Task: estimate the B2GP-PLYP-D3(BJ)//ωB97X-D3(BJ) result for the gas-phase dissociation AsFCl → AsCl + F (remark: not checked against measurements).
Answer: bond dissociation energy at 0 K 4.33 eV

Q: What does r²SCAN + transition-state theory with r²SCAN vibrations give for Ir_ad on fcc Ir(331) (bulk-terminated surface) (remark: this method missed its lab check; may include the magnetism of the slab's underside; uses lower magnetic states in which it wasn't relaxed)?
A: The log10 of the defect's own diffusion coefficient in cm²/s at 300 °C (across [-110]) is -15.3, the log10 of the surface mass-transport diffusivity δD in cm³/s at 100 °C (across [-110]) is -40.9, the log10 of the surface mass-transport diffusivity δD in cm³/s at 300 °C (across [-110]) is -29.6 and the log10 of the surface mass-transport diffusivity δD in cm³/s at 400 °C (across [-110]) is -26.6.

Task: estimate the LC-ωPBE-D3(BJ)/SMD//B3LYP-D4 result for the aqueous cleavage of the Si-O bond of Si(OH)2-O in the ring Si(OH)2O(Si(OH)2O)3 (a cluster model of SiO2) by acid hydrolysis with H3O⁺ (3 further explicit waters, etchant at 1 mol/L, associative path) (remark: this method missed its lab check; probably too high, as the hydronium must stay beside the bond).
Answer: Gibbs energy of the reactant complex relative to the separated reactants (25 °C) 18.7 kJ/mol, Gibbs energy of the first intermediate relative to the separated reactants (adduct, 25 °C) 73.2 kJ/mol, Gibbs energy of the second intermediate relative to the separated reactants (adduct, 25 °C) 82.2 kJ/mol, Gibbs energy of the third transition state relative to the separated reactants (Si-O breaks and H transfer, 25 °C) 87.9 kJ/mol and Gibbs energy of the product complex relative to the separated reactants (25 °C) 41.9 kJ/mol

Q: What does HSE06 (relaxed in HSE06) give for Cl_O in amorphous In-Ga oxide (In:Ga = 3:1) (site: O, original bonds: In 2.15/2.16/2.17/2.21 Å, Fermi level: CBM, reference states: ½Cl$_{2}$ and ½O$_{2}$) (remark: a learned potential made the glass; not checked against measurements; one site in one model)?
A: The formation energy (charge +1) is 2.62 eV and the formation energy (charge -1) is 4.08 eV.

Task: estimate the HSE06 on r²SCAN geometries result for an O atom (bonded to 1 In and 2 Ga; 3.50 Å from the defect) at interstitial H (charge +1; as a hydroxyl; nearest metals Ga at 2.3 Å, Zn at 2.6 Å, Ga at 2.9 Å, In at 3.1 Å and Ga at 3.2 Å) in amorphous In-Ga-Zn oxide (In:Ga:Zn = 2:2:1) (remark: such values missed their lab check; a learned potential made the glass; includes a lasting rearrangement of the glass).
Answer: quadrupole coupling C_Q of ¹⁷O 5.95 MHz

Q: What does r²SCAN on HSE06 geometries give for Cr incorporated on the Si sublattice in beta-Si$_{3}$N$_{4}$ (charge +1, spin 1/2, about Cs symmetry, nucleus: Cr with 4 N at 1.77 to 1.79 Å, part of the defect and with the most spin) (remark: transition-metal guests' couplings missed their lab check; the orbital term is left out, and may be large; in a test radical the isotropic part was over 25% off the all-electron value)?
A: The axial ⁵³Cr hyperfine coupling b (A∥ = a + 2b) is -19.8 MHz.

Q: What does CCSD(T)//PBE0-D3(BJ) give for the gas-phase reaction Ir(MeCp)(chd) → Ir(cyclo[CH2CHCHCHCHCH])(MeCp) + H (chd: 1,3-cyclohexadiene) (remark: not checked against measurements)?
A: The reaction enthalpy at 298 K is 378.0 kJ/mol.

Task: estimate the r²SCAN-D4//ωB97X-D3(BJ) result for the entrance-channel complex of the protolysis AlCl3(g) + (CH3)3CNH2(g) → Al((CH3)3CNH)Cl2(g) + HCl(g) (total electron spin 0) (remark: not checked against measurements).
Answer: enthalpy at 298 K relative to the separated reactants -173.2 kJ/mol